Calculated properties

At the r2SCAN level, TaVO5 in P2/m shows a ΔHf of -2.69 eV per atom.

According to MACE-MPA-0 (machine-learned potential), Zn4SnSeTe4 in P4mm (remark: doubtful: it includes the strain energy of another functional's geometry) has a ΔHf of -0.06 eV per atom.

According to vdW-DF-C09, Na4AsBr in I4/mmm (-2% biaxial strain in the (001) plane) has a mean atomic volume of 27.1 Å³ per atom.

According to PBE, ErCo2Pb7 in I4/mmm has a lattice constant a of 4.726 Å and a lattice parameter c of 22.95 Å.

According to PBE, MgCdTe2 in P-4m2 (-1.2% uniaxial strain along [001]) (remark: doubtful: it includes the strain energy of another functional's geometry) has a strain energy per atom of 1.173 meV/atom.

At the PBEsol level, MgAl2ZrO6 in R32 shows a hole effective mass (harmonic mean over directions) of 0.860 m_0.

According to r2SCAN, Cs₂NaBiI₆ in P4/mmm (P4/mmm chemical order, 67% hetero-pairs) has a mean atomic volume of 47.7 Å³ per atom.

According to PBEsol, ZnSc2GeO6 in I4/m (on the lattice of ZnGa2GeO6) has a nearest-neighbor distance averaged over all atoms of 1.883 Å and a Sc-site bond length averaged over the 4 nearest neighbours of 2.114 Å.